Calculated properties

IrSc2Si (Amm2, #38) by r²SCAN -> colour CIELAB (L*) 81, colour CIELAB (a*) -1, colour CIELAB (b*) 11, colour CIELAB (C*) 11
NiCaH3BP2O10 (C2/c, #15) by r2SCAN+U -> hole mass (at 4° from [101]) 9.3 m_e, hole mass (along b) 19 m_e, hole mass (at 3° from [10−1]) 20 m_e
Zn9Ag2Mg (R-3m, #166) by r²SCAN -> permittivity at 633 nm (ε1) -15, permittivity at 633 nm (ε2) 37
Y5Au2Si2 (Cmce) by r²SCAN -> reflectance (450 nm) 44 %, reflectance (550 nm) 45 %, reflectance (633 nm) 50 %, reflectance (650 nm) 50 %
C10H24Br2GeP2 (C2/c) by r2SCAN+rVV10 -> electron density of states mass 5.0 m_e, effective density of conduction states at 300 K 2.8e+20 per cm³, distance to the next conduction band 0.00 eV, hole mass 16 m_e, hole density of states mass 13 m_e, effective density of valence states at 300 K 1.2e+21 per cm³
ZrRhGa4 (Cmcm) by r²SCAN -> electrons per atom (filled shells, Zr 4d) 3.0, band centre from the Fermi level (filled shells, Zr 4d) -2.42 eV, electrons per atom (filled shells, Rh 4d) 8.4, band centre from the Fermi level (filled shells, Rh 4d) -3.17 eV, electrons per atom (filled shells, Ga 4s) 1.0, band centre from the Fermi level (filled shells, Ga 4s) -6.93 eV
Ni3BaGe2 (C2/m, #12) by r²SCAN -> resistivity times mean free path along worst axis 40.0 ×10⁻¹⁶ Ω m²
LiBSe2 (I-42d) by r²SCAN -> nearest neighbours (B–Se) 2.08 Å, nearest neighbours (Li–Se) 2.54 Å
Tl2KRb3H6 (P-3m1, #164) by r2SCAN shifted to the HSE06 gap -> refractive index at long wavelengths 2.03, electronic permittivity 4.14, refractive index at 589 nm 2.22, birefringence at long wavelengths 0.035, birefringence at 589 nm 0.010, onset of direct absorption at 1 per μm 2.85 eV
TcYSr2O6 (P2_1/c, #14) by r²SCAN -> mean Bader basin volume (Sr) 16.5 Å³, mean Bader basin volume (Y) 11.9 Å³, mean Bader basin volume (Tc) 9.6 Å³, mean Bader basin volume (O) 13.9 Å³
AlCu2Mg2 (Immm, #71) by r²SCAN -> resistivity times mean free path along worst axis 18.0 ×10⁻¹⁶ Ω m²
TcRe3 (P6_3/mmc, #194) by r²SCAN -> quadrupole coupling size (Tc) 7.50 MHz, highest NQR line (Tc) 1.25 MHz
Cs2NpO2Se2 (C2/m) by HSE -> computed band gap 1.66 eV
LaCoIr (C2/m) by r²SCAN -> states at the Fermi level per eV per atom of its element (La 5d) 0.23, states at the Fermi level per eV per atom of its element (La 4f) 0.044, states at the Fermi level per eV per atom of its element (Co 3d) 0.59, states at the Fermi level per eV per atom of its element (Ir 5d) 0.38
ThCr2CsO8 (P-1, #2) by r2SCAN+U -> electron mass (along a) 1.6 m_e, electron mass (at 19° from c) 4.8 m_e, electron mass (at 9° from the normal to the ac plane) 12 m_e
C11H10Br2N4 (C2/c, #15) by r2SCAN+rVV10 -> electrons per atom (filled shells, C 2p) 2.7, band centre from the valence band top (filled shells, C 2p) -5.73 eV, electrons per atom (filled shells, H 1s) 0.7, band centre from the valence band top (filled shells, H 1s) -6.61 eV, electrons per atom (filled shells, N 2p) 3.6, band centre from the valence band top (filled shells, N 2p) -4.69 eV